r²SCAN gives P substituting for Si (site 7 of 13) in Ge3Si13 (Cm) (3.85% P) a theoretical maximum gap around the Fermi energy of 0.400 eV and a theoretical gap between the highest occupied and lowest unoccupied levels of 0.000 eV. PBE0 gives monoclinic NaOH a theoretical maximum gap around the Fermi energy of 5.591 eV and a theoretical gap between the highest occupied and lowest unoccupied levels of 5.591 eV. In experiments on undoped GaP0.5As0.5 (alloy, F-43m), the band gap is 2.05 eV. LDA gives a neutral gallium monovacancy (site 6 of 6) in Ga2PAs (Pm, no. 6) (24-atom host supercell) a theoretical maximum gap around the Fermi energy of 0.631 eV and a theoretical gap between the highest occupied and lowest unoccupied levels of 0.000 eV. SCAN predicts that a sheet of BiScSb2Se3Te3 has a theoretical maximum gap around the Fermi energy of 0.969 eV and a theoretical gap between the highest occupied and lowest unoccupied levels of 0.969 eV.